Simulation summary

formula  symmetry  case  method  remark  surface energy [J/m2]
ReTa₂W  No. 65  (010)-oriented surface  DFT (r2SCAN)  -  3.0
AgBi₃  No. 166  (112̄6)-oriented surface  r2SCAN+rVV10  -  0.6
MoNaO₂  No. 2  (101̄)-oriented surface  DFT (r2SCAN)  -  1.5
FeSe₂  No. 205  (100)-oriented surface, spin polarisation off  DFT (r2SCAN)  -  0.9
NaGaSnP2  P63mc  (10-17) surface  DFT (r2SCAN)  may be polar  0.8
Ag₉Au₆KRb₂  No. 191  (101̄2)-oriented surface  DFT (r2SCAN)  -  0.7
IPZn₂  No. 122  (112)-oriented surface  r2SCAN+rVV10  -  0.6
Na₃Nb₂O₆Ta  No. 194  (101̄0)-oriented surface  DFT (r2SCAN)  -  1.6
N₈YZr₆  No. 225  (100)-oriented surface  DFT (r2SCAN)  -  1.3
B₃NbO₁₃Ti₃  No. 146  (213̄1)-oriented surface  DFT (r2SCAN)  -  0.9
Bi₂PbTl₂  No. 107  (001)-oriented surface  r2SCAN+rVV10  -  0.3
Be₈Ni₁₁Ti  No. 123  (001)-oriented surface, spin polarisation off  DFT (r2SCAN)  -  2.8
MgCrIrS4  Imma  (211) surface  DFT (r2SCAN)  may be polar  1.0
BeMoO4  I-4  (100) surface  DFT (r2SCAN)  -  0.3
Nb₃W  No. 123  (103)-oriented surface  DFT (r2SCAN)  -  2.8
Ir₄OsPtSb₆Ta₃Y₃  No. 25  (130)-oriented surface  DFT (r2SCAN)  -  1.7
CdMg₂Sb₆Sr₃Zn₃  No. 62  (102)-oriented surface  DFT (r2SCAN)  -  0.5
BaAg2Se2  Pnma  (210) surface  r2SCAN+rVV10  -  0.6
CoFe₂Ni₃Pt₃  No. 5  (001)-oriented surface  DFT (r2SCAN)  -  1.9
Al₂F₂₄Ge₄Hg₉  No. 2  (001)-oriented surface  r2SCAN+D4  -  0.2
Fe3Pd  Fm-3m  (111) surface  DFT (r2SCAN)  -  2.2
Mo₂V₃W₆  No. 12  (010)-oriented surface  DFT (r2SCAN)  -  3.3
AsCu₃  No. 59  (100)-oriented surface  DFT (r2SCAN)  -  0.5
AcInBiSb  P21/m  (001) surface  DFT (r2SCAN)  -  0.7